InGaZnO$_{4}$ (IGZO) (P2/m), complex of a zinc vacancy and a substitutional tungsten impurity at the indium site (VZn–WIn), with an ordered cation distribution, In sublattice site surrounded by 6 O at 2.19 Å on average, net spin moment 1 μB when the charge is +2 and 0 μB when it is +1
functional: HISS
remark: such values missed their lab check
FWHM at 0 K of the luminescence from electron capture by a centre of charge +2: 0.48 eV

regular Al-O bond near the interface of Al$_{2}$O$_{3}$ on Si(001), 1.8 Å into the amorphous Al2O3 from interface 1, the upper (001) face of Si against Al2O3, total charge 0, reaction: Al-O + H2 → Al-H + H-O
functional: HISS
remark: one path at one site in one model; not checked against measurements
forward activation energy: 1.37 eV
activation energy for the reverse reaction, E$_{a}$,r: 0.57 eV
reaction energy, ΔE: 0.81 eV